{"compound": "In₂GaAl₂Sb₅", "space_group": "Cm", "method": "PBE", "In₃Al₂Sb₅–Ga₃Al₂Sb₅ mixing energy (Imm2 endmembers as reference) [meV per atom]": 3.093}